DFT results

Calculations on the reaction RhH(PF3)4* → RhH(PF3)3* + PF3* on Rh(111) precovered with 5.1 P per nm² (1.57 nm² cell) with r²SCAN+rVV10//rev-vdW-DF2 (remark: this method puts whole depositions too far uphill; the surface itself rearranges; the slab's lower magnetic state isn't used) yield a ΔE$_{rxn}$ (species adsorbed separately) of -2.01 eV.

With r²SCAN+rVV10//rev-vdW-DF2, we obtain for the reaction Co(acac)2* + H* → Co(acac)* + Hacac* on Si-terminated CoSi2(111) (Hacac: acetylacetone (enol), acac: acetylacetonate) (remark: this method puts whole depositions too far uphill) a ΔE$_{rxn}$ (species adsorbed separately) of -0.01 eV.

With optB88-vdW//rev-vdW-DF2, we obtain for SiF$_2$I* → SiF$_2$* + I* on the Si-terminated C54-TiSi$_2$(111) surface (remark: not checked against measurements) a ΔE$_{rxn}$ (species adsorbed separately) of -0.05 eV.

Calculations on the surface reaction CH$_2$C(CH)OH_ads → CH$_2$C(CH)O_ads + H_ads on single-crystal Ni(111) with rev-vdW-DF2 (remark: not checked against measurements) yield a ΔE$_{rxn}$ (species adsorbed separately) of 0.10 eV.

Calculations on the reaction SiH4* + Cl* → SiH3* + HCl* on Ni/Si-terminated NiSi(010) (axes b < a < c) with rev-vdW-DF2 (remark: not checked against measurements; a pose with a barely broken bond is lower) yield a ΔE$_{rxn}$ (species adsorbed separately) of 1.03 eV.

Calculations on the etch step *AgF + *F → AgF2(g) (the Ag is an adatom, and takes F from the terrace) on Ag(111) with a terrace F density of 3.5 per nm² (A = 1.15 nm² per surface cell) with rev-vdW-DF2//r²SCAN+rVV10 (remark: not checked against measurements) yield an energy change of the surface reaction up to the adsorbed products, without desorption of -0.16 eV and an energy change to the adsorbed product in its lowest-energy binding mode found of -0.26 eV.

With optB88-vdW//rev-vdW-DF2, we obtain for BO* → B* + O* on Al/Co-terminated CoAl(110) (remark: not checked against measurements) a ΔE$_{rxn}$ (species adsorbed separately) of 0.62 eV.

Calculations on the reaction Al(N(CH3)2)2(iPr-amd)* → Al(N(CH3)2)2* + iPr-amd* on Al/Ni-terminated NiAl(110) (iPr-amd: N,N'-diisopropylacetamidinate) with rev-vdW-DF2 (remark: this method puts whole depositions too far uphill) yield a ΔE$_{rxn}$ (species adsorbed separately) of -0.08 eV.

Calculations on CH$_3$NH$_2$* dissociation to CH$_3$* + NH$_2$* on RuAl(100)-Al with rev-vdW-DF2 (remark: not checked against measurements; the program warned about an electronic state) yield a ΔE$_{rxn}$ (species adsorbed separately) of -0.91 eV.

With r²SCAN+rVV10//rev-vdW-DF2, we obtain for the surface reaction Ir(CH$_2$CHCH$_2$)_ads → Ir(CH$_2$CHCH)_ads + H_ads on single-crystal Ir(111) (remark: this method puts whole depositions too far uphill) a ΔE$_{rxn}$ (species adsorbed separately) of 0.20 eV.

Calculations on the reaction aniline → C6H7N(H)* (in which the surface's O-H bond parts, with what it took from the surface in brackets) on a-MoO$_3$ with 4.1 OH/nm² (Mo native oxide model) (slab cell with a surface area of 1.46 nm²) with ωB97M-V//r²SCAN+rVV10 (remark: not checked against measurements; one patch of a glass that a learned potential made) yield a reaction energy to the adsorbed products, relative to the separated reactants of -0.95 eV.

With r²SCAN+rVV10, we obtain for the reaction O-SiH(NMe2)2* → O-SiH(NMeCH2)* + HNMe2 (hydrogen transfer between ligands; following O-H* + SiH(NMe2)3 → O-SiH(NMe2)2* + HNMe2; the grafted Si is bonded to one O of the surface) on amorphous SiO$_2$ with 4.1 OH groups per square nanometer (lateral cell area of 1.45 nm²) (remark: not checked against measurements; one patch of a glass that a learned potential made) a reaction energy to separated products at the most favorable site found of 2.69 eV.

With RPBE//rev-vdW-DF2, we obtain for the reaction CH3NC(CH3)NCH* + O* → CH3NC(CH3)NC* + OH* on Cu(111) (remark: not checked against measurements) a ΔE$_{rxn}$ (species adsorbed separately) of -0.63 eV.

Calculations on the reaction O-H* + O-GaMe2* → (O)2GaMe* + CH4 (later ligand exchange; following O-H* + GaMe3 → O-GaMe2* + CH4; the grafted Ga is bonded to two O of the surface) on amorphous InGaZnO4 with 6.9 OH per nm² (1.16 nm² cell) with ωB97M-V//r²SCAN+rVV10 (remark: not checked against measurements; one patch of a glass that a learned potential made) yield a reaction energy to separated products at the most favorable site found of 0.39 eV.

Calculations on the surface reaction HF_ad → F_ad + H_ad on Mo(110) in the presence of 10.7 preadsorbed O per nm² (lateral cell area: 1.12 nm²) with RPBE//rev-vdW-DF2 (remark: not checked against measurements; the layer rearranges into a lower form than its reference; the layer has a lower arrangement that the search missed) yield a ΔE$_{rxn}$ (species adsorbed separately) of -0.98 eV.

With optB88-vdW//rev-vdW-DF2, we obtain for loss of a C atom from CNH* to the Al/Sc-terminated Al$_3$Sc(111) surface, leaving NH* + C* (remark: not checked against measurements; an adsorbed atom has sunk below the surface) a ΔE$_{rxn}$ (species adsorbed separately) of -1.85 eV.

Calculations on the reaction Si-CH3 + H2 → Si-H + CH4 of one molecule with one Si-CH3 bond in methyl-terminated OSG (SiCOH) with Me/Si ≈ 0.33 (Si$_{30}$C$_{10}$O$_{55}$H$_{30}$ cell) (one representative site, d(Si–C) = 1.84 Å, attacked Si bound to 3 O + 1 C, leaving C to 3 H + 1 Si, ∠Si–C–X = 111°, 111°, 111°) with rev-vdW-DF2 on r²SCAN+rVV10 geometries (remark: the same calculation in r2SCAN+rVV10 missed its lab check on reaction energies; the glass is a bond-switching model) yield a net reaction energy (zero at infinitely separated molecule and glass, byproduct evolved as free gas, exothermic negative) of 0.05 eV.

Calculations on decomposition of surface-bound cyclo[CH(SiH)CHCHCHCH] to surface cyclopentadienyl and surface SiH on NiSi$_2$(111) terminated by Si with r²SCAN+rVV10//rev-vdW-DF2 (remark: not checked against measurements) yield a ΔE$_{rxn}$ (species adsorbed separately) of 0.34 eV.

Calculations on the reaction C (second layer) + Si (top layer) → C (top layer) + Si (second layer) (direct exchange between the top two layers; the two bonded atoms swap places directly, with no adatom or vacancy to help) on Cl-covered Si(001)-2×1, strained by −3.0% in its plane (2.22 nm² cell) with RPBE//r²SCAN+rVV10 (remark: not checked against measurements) yield a reaction energy ΔE of 1.38 eV.

Calculations on the reaction Ru(chd)(CO)3* + O* → Ru(chd)(CO)2* + CO2* on Ru(10-11) (chd: 1,3-cyclohexadiene) with r²SCAN+rVV10//rev-vdW-DF2 (remark: this method puts whole depositions too far uphill) yield a ΔE$_{rxn}$ (species adsorbed separately) of 0.70 eV.

Calculations on CH$_3$CH$_2$CH$_2$CH* → CH$_3$CH$_2$CH$_2$C* + H* on Co/Si-terminated CoSi(100) with r²SCAN+rVV10//rev-vdW-DF2 (remark: not checked against measurements; the slab's lower magnetic state isn't used) yield a ΔE$_{rxn}$ (species adsorbed separately) of 0.15 eV.

With rev-vdW-DF2, we obtain for the reaction CHCHCHCHCH* → CHCHCH* + C2H2* on Al/Rh-terminated RhAl(110) (remark: not checked against measurements) a ΔE$_{rxn}$ (species adsorbed separately) of 0.03 eV.

Calculations on dissociation of adsorbed SiFN(CH$_3$)$_2$ into SiN(CH$_3$)$_2$* and F* on Si-terminated TaSi$_2$(10$\bar{1}$2) with r²SCAN+rVV10//rev-vdW-DF2 (remark: not checked against measurements) yield a ΔE$_{rxn}$ (species adsorbed separately) of 0.30 eV.

With optB88-vdW//rev-vdW-DF2, we obtain for the elementary step cyclo[C(CH$_2$CH$_3$)CH$_2$CH$_2$CH$_2$CH$_2$]* ⟶ cyclo[C(CH$_2$CH$_3$)CH$_2$CH$_2$CH$_2$CH]* + H* on the Ni-terminated (100) facet of δ-Ni$_2$Si in the cell setting b < a < c (remark: not checked against measurements) a ΔE$_{rxn}$ (species adsorbed separately) of -0.42 eV.

Calculations on the reaction SiHOC(CH3)(CHC(CH3)(O))* → acac* + SiH* on Si-terminated MnP-type RhSi(011) (axes b < a < c) (acac: acetylacetonate) with r²SCAN+rVV10//rev-vdW-DF2 (remark: not checked against measurements) yield a ΔE$_{rxn}$ (species adsorbed separately) of 0.99 eV.

Calculations on the reaction Al(CH3CH(CH2)CH3)2(N(CH3)2)* → Al(CH3CH(CH2)CH3)(N(CH3)2)* + CH3CH(CH2)CH3* on Al-terminated Al3Ta(110) with rev-vdW-DF2 (remark: this method puts whole depositions too far uphill) yield a ΔE$_{rxn}$ (species adsorbed separately) of -0.09 eV.

With HSE06-D3(BJ)//r²SCAN+rVV10, we obtain for the reaction SnCl2(g) → SnCl2* (addition to dangling bonds; the Sn atom bridges the two sites) at neighbouring atoms of two dimers in one row (bare Si and bare Si) on clean 2×1-reconstructed Si(001) (lateral cell size 2.36 nm²) (remark: not checked against measurements; other bonds change too) a reaction energy ΔE (separated reactants → product) of -2.32 eV.

Calculations on the reaction NH2* → NH* + H* on Si-terminated ZrSi2(021) (axes c < a < b) with r²SCAN+rVV10//rev-vdW-DF2 (remark: not checked against measurements) yield a ΔE$_{rxn}$ (species adsorbed separately) of -0.03 eV.

With rev-vdW-DF2, we obtain for cyclo[CH(SiI$_2$)CHCHCHCH]* → cyclo[CH(SiI)CHCHCHCH]* + I* on Si-terminated tetragonal MoSi$_2$(112) (remark: not checked against measurements; the surface itself rearranges) a ΔE$_{rxn}$ (species adsorbed separately) of -0.18 eV.

Calculations on the reaction Ga(CH3)2* → GaCH3* + CH3* (decomposition of an adsorbed fragment; the group's CH3 moves to a surface Ga atom that is two bonds from its site, and its Ga atom bonds to a surface As atom that is bonded to its site) at a threefold atom at the trench's edge and the dimer atom that it bears (Ga-CH3 and As-Ga(CH3)2) on otherwise clean GaAs(001)-β2(2×4) (2.55 nm² cell) with ωB97M-V//r²SCAN+rVV10 (remark: not checked against measurements; the surface rearranged as it relaxed) yield a reaction energy ΔE of 0.40 eV and a reaction energy to the product, at the best site found of -0.12 eV.

With optB88-vdW//rev-vdW-DF2, we obtain for the reaction SiCl2F* → SiClF* + Cl* on Si-terminated NbSi2(10-12) (remark: not checked against measurements) a ΔE$_{rxn}$ (species adsorbed separately) of -0.30 eV.

With RPBE//rev-vdW-DF2, we obtain for the dissociation of adsorbed SiCl$_3$OH into adsorbed SiCl$_2$OH and adsorbed Cl on the Ru/Si-terminated (110) surface of CsCl-type RuSi (remark: not checked against measurements) a ΔE$_{rxn}$ (species adsorbed separately) of -0.64 eV.